Computed values

When a sheet of PbMgO2 is calculated with r2SCAN+rVV10, the ionization energy is 4.7 eV.

When a sheet of ordered In0.5Ga0.5S is calculated with revPBE (remark: doubtful), the ionization energy is 6.0 eV.

We ran HSE on a sheet of ZnCl2 and found that its ionization energy is 8.7 eV.

When a sheet of Ga2TeSe is calculated with GGA-PBE (remark: doubtful), the ionization energy is 5.2 eV.

When a sheet of ordered W0.5Mo0.5S2 is calculated with DFT-LDA, the ionization energy is 6.0 eV.

We ran revTPSS on a sheet of ordered Sb2Se1.5Te1.5 (remark: doubtful) and found that its ionization energy is 5.0 eV.

We ran GGA-PBEsol on a sheet of WMoS2Te2 (remark: doubtful) and found that its ionization energy is 5.0 eV.

We ran DFT-LDA on a sheet of ordered Hf0.5Zr0.5Se2 and found that its ionization energy is 5.6 eV.

We ran GGA-PBE on a sheet of GeBi2Te4 (remark: doubtful) and found that its ionization energy is 4.7 eV.

We ran GGA-PBEsol on a sheet of MoSe2 (on the lattice of MoS2) and found that its ionization energy is 5.2 eV.

We ran HSE on a sheet of AlI3 (+3% biaxial strain in its plane) and found that its ionization energy is 7.1 eV.

When a sheet of Bi2PCl2I is calculated with r²SCAN, the ionization energy is 5.2 eV.